First-principles data

SevenNet-l3i5 (machine-learned potential) predicts that Ti2Co3Mg2 (#160) has a frequency of the lowest Γ-point optical mode (negative values denote imaginary frequencies) of 45.17 1/cm.
DFT (LDA) predicts that TiH4 (C2/c) (at 2 GPa) has a density of states N(E) averaged over approximately E_F ± 0.2 eV of 0.089 states/eV per atom.